formula & symmetry & case & theory & remark & formation energy [eV] \\
\hline
Ag1 Au4 Pd3 Sn8 & No. 164 & Ag_Au[0] center (next to 2 Pd and 6 Sn), 48-atom cell, from the pure elements & HSE06 & doubtful: it includes the strain energy of another functional's geometry & 0.5 \\
YPtAu2 & I-4m2 & neutral Pt interstitial, 36-atom cell, from the pure elements & PBEsol & - & 2.4 \\
Ga2 Ir2 Ta2 Zr1 & No. 166 & Ir_Ta[0] center, 28-atom cell, from the pure elements & vdW-DF-C09 & doubtful: it includes the strain energy of another functional's geometry & -0.1 \\
Mo1 Ta3 & No. 139 & V_Ta[0] center (site 2 of 3), 32-atom cell, Mo-rich & PET-OMat-S (machine-learned potential) & - & 3.3 \\
W4Mo3 & R3m & neutral W vacancy (next to 5 Mo and 3 W), 28-atom cell, Mo-rich & r²SCAN & - & 3.4 \\
YSc3Zn8 & P3m1 & neutral Zn vacancy (site 4 of 4), 36-atom cell, from the pure elements & PBEsol & - & 1.5 \\
NbIr7 & Fm-3m & neutral Ir vacancy (next to 10 Ir and 2 Nb), 32-atom cell, Nb-rich & PET-OMAD-S (machine-learned potential) & - & 1.9 \\
Pt1 Ru2 W1 & No. 123 & Ru_Pt[0] center, 32-atom cell, from the pure elements & WC & doubtful: it includes the strain energy of another functional's geometry & 0.5 \\
Ag1 Ca4 Mg1 & No. 123 & Ca_i[0] center, 24-atom cell, from the pure elements & PET-MAD-S 1.6 (machine-learned potential) & - & 2.1 \\
As4 Ga8 P1 Sb3 & No. 8 & Sb_Ga[0] center (site 5 of 8), 32-atom cell, from the pure elements & LDA & doubtful: it includes the strain energy of another functional's geometry & 1.8 \\
Ba2 Ge4 Rh5 & No. 69 & V_Rh[0] center (site 1 of 3), 33-atom cell, from the pure elements & HSE06 & doubtful: it includes the strain energy of another functional's geometry & 2.2 \\
Y8As3Te4Se & R-3m & neutral Se interstitial, 32-atom cell, from the pure elements & PBEsol & - & 1.6 \\
C1 N5 Ta5 W1 & No. 6 & V_Ta[0] center (site 5 of 5), 24-atom cell, from the pure elements & BEEF-vdW & doubtful: it includes the strain energy of another functional's geometry & 3.3 \\
AgIn3As2Se2 & P-4m2 & neutral Ag vacancy, 32-atom cell, from the pure elements & MACE-MPA-0 (machine-learned potential) & - & 0.4 \\
N4 Ta1 Zr4 & No. 87 & Ta_Zr[0] center, 36-atom cell, from the pure elements & PBEsol & - & 1.3 \\
P2 Rh5 Sc2 & No. 123 & B_i[0] center, 36-atom cell, from the pure elements & vdW-DF3-opt1 & doubtful: it includes the strain energy of another functional's geometry & 0.7 \\
SrPt4Ga2 & P42/mnm & neutral Sr vacancy, 28-atom cell, from the pure elements & PET-OMAD-S (machine-learned potential) & - & 2.9 \\
La7Bi2SbN2 & I4/mmm & neutral O interstitial, 24-atom cell, from the pure elements & r²SCAN & - & -4.3 \\
Mo3 S4 Te4 W1 & No. 187 & S_Te[0] center (site 2 of 2), 48-atom cell, from the pure elements & BEEF-vdW & doubtful: it includes the strain energy of another functional's geometry & -1.4 \\
Al1 Au5 Mn1 & No. 123 & V_Mn[0] center, 28-atom cell, from the pure elements & r²SCAN & - & 1.0 \\
Pt8 Sr3 Y1 & No. 8 & V_Pt[0] center (site 1 of 4), 36-atom cell, from the pure elements & PET-OMat-S (machine-learned potential) & - & 2.1 \\
Ac1 N4 P1 Zn2 & No. 121 & V_P[0] center, 32-atom cell, from the pure elements & HSE06 & doubtful: it includes the strain energy of another functional's geometry & 12.9 \\
Nb2 Ni3 Si1 & No. 166 & Ni_Nb[0] center, 24-atom cell, from the pure elements & SCAN & doubtful: it includes the strain energy of another functional's geometry & 0.3 \\
ordered Hf0.5Zr0.5Cr2 & No. 216 & V_Hf[0] center, 24-atom cell, from the pure elements & r²SCAN & - & 5.5 \\